Calculated properties

PBEsol run on ordered Cd₂Sn₀.₅Si₀.₅O₄ (F4̄3m) finished: cell volume per atom = 13.0 A^3/atom
r2SCAN run on MoReS₂Se₂ (P3m1) finished: electronic density of states near the Fermi level (within about 0.2 eV) = 0.474 states/eV per atom
EAM (force field) run on ordered Mo₀.₂₅W₀.₇₅ (Fm3̄m), -1% biaxial strain in the (001) plane finished: strain energy per atom = 5.437 meV per atom, direction-averaged in-plane stress σip (positive for tension) = -5.507 GPa
PBEsol run on CaC2-type barium dioxide (remark: doubtful) finished: length of lattice vector c = 6.753 Å; vs measured: a = 3.816, c = 6.851 Å (C11, tetragonal)
r2SCAN run on Li2CrMnO4 (C2/c) finished: total magnetic moment per atom = 0.00 μB/atom
AM05 run on FeCu₃ (Fm3̄m) finished: total magnetic moment per atom = 0.71 μB/atom
PBE run on In₅Fe₅Zr₄Sc (R3m) finished: total magnetic moment per atom = 0.06 μB/atom
PBE run on KZnWNbO6 (F-43m) finished: ΔHf = -1.99 eV/atom